BIn2Pd2Pt4 [I4/mmm]
functional: r2SCAN
450 nm reflectance: 56 %
550 nm reflectance: 61 %
633 nm reflectance: 65 %
650 nm reflectance: 65 %

Fe2Ir [Cmcm]
functional: r2SCAN
450 nm reflectance: 51 %
550 nm reflectance: 52 %
633 nm reflectance: 55 %
650 nm reflectance: 55 %

PdRh2Te6 [P-31m]
functional: r2SCAN+rVV10
450 nm reflectance: 59 %
550 nm reflectance: 59 %
633 nm reflectance: 61 %
650 nm reflectance: 60 %

BaCa4Au5 [P4/mmm]
functional: r2SCAN
450 nm reflectance: 42 %
550 nm reflectance: 32 %
633 nm reflectance: 57 %
650 nm reflectance: 62 %

GaPt2Si [Pmmn]
functional: r2SCAN
450 nm reflectance: 52 %
550 nm reflectance: 56 %
633 nm reflectance: 53 %
650 nm reflectance: 52 %

BaCu3Al2 [Cmcm]
functional: r2SCAN
450 nm reflectance: 49 %
550 nm reflectance: 54 %
633 nm reflectance: 54 %
650 nm reflectance: 54 %

Fe [R-3m]
functional: r2SCAN
450 nm reflectance: 55 %
550 nm reflectance: 56 %
633 nm reflectance: 58 %
650 nm reflectance: 58 %

AuB2Ti2 [Cmmm]
functional: r2SCAN
450 nm reflectance: 47 %
550 nm reflectance: 48 %
633 nm reflectance: 49 %
650 nm reflectance: 49 %